Simulation summary

crystal & system & method & remark & result \\
\hline
a-HfO$_2$ slab with 6.7 surface OH per nm² & full inhibitor layer of 1-octanethiol (bound by OctSH + OH* → C8H17S* + H2O), 1.19 nm² cell, 4.2 molecules per nm² & optB88-vdW//r2SCAN+rVV10 & r2SCAN+rVV10 missed its lab check on layers' densities and losses; one patch of a glass that a learned potential made; the full layer is unfavourable at 200 °C and 100 Pa & mean reaction energy per molecule -0.43 eV \\
AlN(0001), with NH2 on three in four of the top Al atoms and NH3 on the rest, carrying the product of Mo(cht)(CO)3 → Mo(cht)(CO)2* + CO & reaction Mo(cht)(CO)2* + H2 → MoH(CO)2(cht·H)* (and then MoC9H10O2 leaves to the gas), 1.00 nm² cell, gas at 10 Pa & transition-state theory on HSE06-D3(BJ)//r2SCAN+rVV10 & not checked against measurements; the polar slab has an unscreened field & log10 of the rate constant of the reaction from the adsorbed state in s⁻¹ (250 °C) -4.1 \\
a-Al$_2$O$_3$ slab with 7.2 surface OH per nm² & MoO2Cl2 adsorbed on a full inhibitor layer of octylphosphonic acid (bound by OctPO3H2 → OctPO3H2*; 4.5 per nm²), 1.11 nm² cell & optB88-vdW//r2SCAN+rVV10 & not checked against measurements; one patch of a glass that a learned potential made; the reference layer relaxed to a lower form; the slab has a lower form & molecular adsorption energy (negative if bound) -0.51 eV \\
clean Ru(0001) & reaction Ru(EtCp)(dmpd) → C14H19Ru* + H* (by C-H scission; Ru(EtCp)(dmpd) = (2,4-dimethylpentadienyl)(ethylcyclopentadienyl)ruthenium) at a full inhibitor layer of ethanol (bound by EtOH → C2H5O* + ½ H2; 5.7 per nm²), less one molecule per cell,, 1.57 nm² cell & r2SCAN+rVV10 & the inhibitors move aside, over an unknown barrier & Bader charge of the reacting Ru atom at the transition state 0.08 e; Bader charge of the reacting C atom at the transition state -0.15 e; Bader charge of the reacting H atom at the transition state -0.03 e \\
bare CoSi2(111), ending in a Si-Co-Si trilayer & reaction Hf(NMe2)4 → Hf(NMe2)3* + NMe2* (Hf(NMe2)4 = tetrakis(dimethylamido)hafnium) at a full inhibitor layer of butanethiol (bound by BuSH → C4H9S* + H*; 3.6 per nm²), less one molecule per cell,, 1.10 nm² cell & optB88-vdW//r2SCAN+rVV10 & not checked against measurements; an unconfirmed saddle & transition-state energy (relative to the separated reactants) 0.34 eV; activation barrier (from the adsorbed state) 1.73 eV; shift of the transition-state energy by the inhibitor (inhibited less uninhibited surface, each at its best site) 2.85 eV \\
clean Cu(111) & reaction Ru(acac)2(CO)2 → Ru(acac)(CO)2* + acac* (Ru(acac)2(CO)2 = bis(acetylacetonato)dicarbonylruthenium), 1.48 nm² cell & optB88-vdW//r2SCAN+rVV10 & not checked against measurements & reaction energy (from the separated reactants to the adsorbed products, with the surface annealed) -1.54 eV \\
clean Co(0001) & reaction Si(nPr)(OMe)3 → Si(nPr)(OMe)2* + OMe* (Si(nPr)(OMe)3 = trimethoxy(propyl)silane), 1.47 nm² cell, gas at 10 Pa & transition-state theory on optB88-vdW//r2SCAN+rVV10 & r2SCAN+rVV10 missed its lab check on sticking probabilities; a higher saddle may lie on the way; a lower path may exist; the product can fall back, so it assumes a further step that takes 1 s & log10 of the net rate per site in s⁻¹, ignoring competing reactions (150 °C) -1.3; log10 of the net rate per site in s⁻¹, ignoring competing reactions (250 °C) -4.1; log10 of the net rate per site in s⁻¹, ignoring competing reactions (350 °C) -6.0; log10 of the net rate per site in s⁻¹, ignoring competing reactions (450 °C) -7.3 \\
silicon (100)-(2×1) surface in which every dimer carries one NH$_2$ group and one hydrogen atom (NH$_2$ always on the same side of the row) & reaction N-H* + Hf(NEtMe)4 → N-Hf(NEtMe)3* + HNEtMe (Hf(NEtMe)4 = tetrakis(ethylmethylamido)hafnium), 1.18 nm² cell & rev-vdW-DF2//r2SCAN+rVV10 & not checked against measurements & reaction energy (from the separated reactants to the adsorbed products) -1.12 eV; reaction energy (from the separated reactants to the separated products) -0.54 eV; desorption energy of the gaseous product 0.58 eV \\
amorphous Si$_3$N$_4$ with surface densities of 4.3 NH$_2$ and 4.3 NH per nm² & reaction N-H* + Ru(EtCp)2 → N-Ru(EtCp)* + EtCpH (Ru(EtCp)2 = bis(ethylcyclopentadienyl)ruthenium) at a full inhibitor layer of octylphosphonic acid (bound by OctPO3H2 + NH2* → PC8H18O3* + NH3; 4.3 per nm²), less one molecule per cell,, 1.16 nm² cell, gas at 10 Pa & transition-state theory on rev-vdW-DF2//r2SCAN+rVV10 & not checked against measurements; from a constrained structure, not a true saddle; its edge-sharing tetrahedra may be unusually reactive; one patch of a glass that a learned potential made; the reference layer relaxed to a lower form; the slab has a lower form; with estimated vibrations & log10 of the rate constant of the reaction from the adsorbed state in s⁻¹ (250 °C) -53.5 \\
a-SiO$_2$ slab with 4.1 surface OH per nm² & reaction O-H* + HfCp(NMe2)3 → O-Hf(C5H5)(NMe2)2* + HNMe2 (HfCp(NMe2)3 = (cyclopentadienyl)tris(dimethylamido)hafnium) at a full inhibitor layer of CF3COOH (bound by CF3COOH + OH* → C2O2F3* + H2O; 3.4 per nm²), 1.45 nm² cell, gas at 10 Pa & transition-state theory on rev-vdW-DF2//r2SCAN+rVV10 & not checked against measurements; from a constrained structure, not a true saddle; one patch of a glass that a learned potential made; the slab has a lower form; with estimated vibrations & log10 of the net rate per site in s⁻¹, ignoring competing reactions (250 °C) -13.7 \\
bare TiN(100) surface & tricarbonyl(trimethylenemethane)ruthenium adsorbed on a full inhibitor layer of phenol (bound by phenol → C6H5O* + ½ H2; 5.6 per nm²), 1.78 nm² cell, gas at 10 Pa & transition-state theory on rev-vdW-DF2//r2SCAN+rVV10 & not checked against measurements; with estimated vibrations & log10 of the equilibrium fractional coverage by the intact molecule, ignoring reactions (250 °C) -11.0 \\
wurtzite CoO(0001) with 5.7 bridging OH per nm² (a model of native cobalt oxide) & reaction C2H5O* + H2O → EtOH + OH* at a full inhibitor layer of ethanol (bound by EtOH + OH* → C2H5O* + H2O; 5.7 per nm²), 1.40 nm² cell, gas at 10 Pa & transition-state theory on r2SCAN+rVV10 & this method missed its lab check on layers' densities and losses; includes a rearrangement of the surface; the reference surface relaxed to a lower form & Arrhenius activation energy of the reaction from the adsorbed state (250 °C) 0.52 eV; log10 of the prefactor of the reaction from the adsorbed state in s⁻¹ (250 °C) 13.4; log10 of the rate constant of the reaction from the adsorbed state in s⁻¹ (250 °C) 8.4 \\
clean W(110) & reaction Hf(NMe2)4 → Hf(NMe2)3* + NMe2* (Hf(NMe2)4 = tetrakis(dimethylamido)hafnium) at a full inhibitor layer of (3-aminopropyl)triethoxysilane (bound by APTES → SiC7H18NO2* + C2H5O*; 1.3 per nm²), 1.48 nm² cell, gas at 10 Pa & transition-state theory on optB88-vdW//r2SCAN+rVV10 & not checked against measurements; an unconfirmed saddle; its electronic state is in doubt; the reference layer relaxed to a lower form; with estimated vibrations & log10 of the rate constant of the reaction from the adsorbed state in s⁻¹ (250 °C) -19.2 \\
a-Ta$_2$O$_5$ slab with 4.7 surface OH per nm² & reaction O-H* + Ru(cymene)(chd) → O-Ru(chd)(cymene·H)* (Ru(cymene)(chd) = (1,3-cyclohexadiene)(p-cymene)ruthenium), 1.27 nm² cell & HSE06-D3(BJ)//r2SCAN+rVV10 & not checked against measurements; one patch of a glass that a learned potential made; the slab has a lower form & reaction energy (from the separated reactants to the adsorbed products) -0.54 eV \\
amorphous TiO2 with 4.1 OH per nm² & reaction Ru(acac)2(CO)2 → RuC12H14O6* (in which its C bonds to the surface's O; Ru(acac)2(CO)2 = bis(acetylacetonato)dicarbonylruthenium), 1.46 nm² cell, gas at 10 Pa & transition-state theory on ωB97M-V//r2SCAN+rVV10 & r2SCAN+rVV10 missed its lab check on sticking probabilities; a lower, reacted state exists; one patch of a glass that a learned potential made; with estimated vibrations & log10 of the rate constant of the reaction from the adsorbed state in s⁻¹ (250 °C) -0.2 \\
amorphous-like RuO$_2$ layer on Ru(0001) with 3.8 surface OH per nm² (modelling Ru's native oxide) & reaction Ru(EtCp)2 → C14H17Ru* + H* (by C-H scission; Ru(EtCp)2 = bis(ethylcyclopentadienyl)ruthenium) at a full inhibitor layer of butanethiol (bound by BuSH + OH* → C4H9S* + H2O; 3.8 per nm²), less one molecule per cell,, 1.57 nm² cell, gas at 10 Pa & transition-state theory on optB88-vdW//r2SCAN+rVV10 & not checked against measurements; an unconfirmed saddle; its electronic state is in doubt; one patch of a glass that a learned potential made; the reference layer relaxed to a lower form; with estimated vibrations & Arrhenius activation energy of the reaction from the adsorbed state (250 °C) 2.07 eV; log10 of the rate constant of the reaction from the adsorbed state in s⁻¹ (250 °C) -6.4; log10 of the forward rate per site in s⁻¹, ignoring the reverse reaction (250 °C) -11.0 \\
bare Mo(110) & MoF6 adsorbed on a full inhibitor layer of 3-hexyne (bound by hexyne → C6H9* + ½ H2; 3.3 per nm²), less one molecule per cell,, 1.54 nm² cell & optB88-vdW//r2SCAN+rVV10 & not checked against measurements & molecular adsorption energy (negative if bound) -3.06 eV \\
4H-SiC(0001), with one OH on each top Si atom & reaction O-H* + Hf(MeCp)2Me(OMe) → O-Hf(MeCp)2(OMe)* + CH4 (Hf(MeCp)2Me(OMe) = methoxo(methyl)bis(methylcyclopentadienyl)hafnium), 0.98 nm² cell & ωB97M-V//r2SCAN+rVV10 & not checked against measurements; on the hexagonally stacked one of this polytype's two terraces & reaction energy (from the separated reactants to the adsorbed products) -1.37 eV; reaction energy (from the separated reactants to the separated products) -1.16 eV; reaction energy (from the separated reactants to the separated products, with the surface annealed) -1.66 eV; desorption energy of the gaseous product 0.21 eV \\
hydroxylated ZrO$_2$(-111) in the monoclinic phase, with 4.5 bridging OH/nm² & MoCl5 adsorbed on a full inhibitor layer of ethanol (bound by EtOH + OH* → C2H5O* + H2O; 4.5 per nm²), 1.33 nm² cell & r2SCAN+rVV10 & - & shortest distance from the molecule's Cl to an inhibitor's H 2.60 Å; height of the precursor's Mo above the undisturbed layer's top heavy atom 1.6 Å; net Bader charge of the adsorbed molecule -0.07 e \\
amorphous MoO$_3$ slab with a surface OH density of 4.1 per nm², modeling the native oxide on molybdenum & reaction O-[C3H9Si]* + Ru(EtCp)2 → O-Ru(EtCp)* + [C3H9Si]EtCp (Ru(EtCp)2 = bis(ethylcyclopentadienyl)ruthenium) at a full inhibitor layer of (dimethylamino)trimethylsilane (bound by SiMe3(NMe2) + H* → SiC3H9* + C2H7N; 2.7 per nm²), less one molecule per cell,, 1.46 nm² cell, gas at 10 Pa & transition-state theory on optB88-vdW//r2SCAN+rVV10 & not checked against measurements; a lower path may exist; a structure isn't fully relaxed; from a constrained structure, not a true saddle; its electronic state is in doubt; one patch of a glass that a learned potential made; with estimated vibrations & log10 of the rate constant of the reaction from the adsorbed state in s⁻¹ (250 °C) -43.4 \\
wurtzite ZnO(0001) surface hydroxylated with 5.6 OH/nm² at bridging sites & reaction MoO2Cl2 → MoO2Cl* + Cl* at a full inhibitor layer of butanethiol (bound by BuSH + OH* → C4H9S* + H2O; 5.5 per nm²), 1.44 nm² cell, gas at 10 Pa & transition-state theory on r2SCAN+rVV10 & not checked against measurements; from a constrained structure, not a true saddle; the inhibitors move aside, over an unknown barrier; the polar slab has an unscreened field; the top lies beyond the product, and no barrier on the way was located; with estimated vibrations & log10 of the prefactor of the reaction from the adsorbed state in s⁻¹ (400 °C) 11.1 \\
bare Ru(0001) versus 4H-SiC(0001), with one H on each top Si atom & initial uptake of tricarbonyl(trimethylenemethane)ruthenium with no inhibitor, precursor at 10 Pa & transition-state theory on optB88-vdW//r2SCAN+rVV10 (no better than guessing on published processes) & r2SCAN+rVV10 missed its lab check on sticking probabilities; first steps on ideal surfaces, not a film's selectivity; this approach missed its lab check on selectivity; uptake on Ru(0001) may be too high & log10 of the uptake rate on Ru(0001) over that on H-terminated SiC (150 °C) 19.6; log10 of the uptake rate on Ru(0001) over that on H-terminated SiC (250 °C) 16.4; log10 of the uptake rate on Ru(0001) over that on H-terminated SiC (350 °C) 14.2 \\
Si(100)-(2×1), with one NH2 and one H on each dimer, and every NH2 on the same side of the row versus amorphous SiO2 with 4.1 OH per nm² & initial uptake of (cyclopentadienyl)tris(dimethylamido)hafnium with no inhibitor, precursor at 10 Pa & transition-state theory on optB88-vdW//r2SCAN+rVV10 (no better than guessing on published processes) & r2SCAN+rVV10 missed its lab check on sticking probabilities; first steps on ideal surfaces, not a film's selectivity; one patch of a glass that a learned potential made; the slab has a lower form; this approach missed its lab check on selectivity & log10 of the uptake rate on nitrided Si over that on SiO2 (150 °C) -5.1; log10 of the uptake rate on nitrided Si over that on SiO2 (250 °C) -5.8; log10 of the uptake rate on nitrided Si over that on SiO2 (350 °C) -6.3 \\
bare Rh(111) & reaction Ru(EtCp)2 → C14H17Ru* + H* (by C-H scission; Ru(EtCp)2 = bis(ethylcyclopentadienyl)ruthenium) at a full inhibitor layer of aniline (bound by aniline → C6H6N* + ½ H2; 3.0 per nm²), 0.99 nm² cell, gas at 10 Pa & transition-state theory on rev-vdW-DF2//r2SCAN+rVV10 & not checked against measurements; its electronic state is in doubt; r2SCAN+rVV10's magnetism here may be an artefact; with estimated vibrations & log10 of the reverse rate constant in s⁻¹ (250 °C) 11.1; log10 of the reaction probability per collision (250 °C) -12.8 \\